Formula; Method; κ_L along the highest-κ direction at room temperature (r2SCAN, BTE) [W/m·K]; Phonon thermal conductivity divided by linear expansion coefficient at room temperature from r2SCAN [MW/m]
monoclinic Y2WO6; r2SCAN; 5.70; 0.64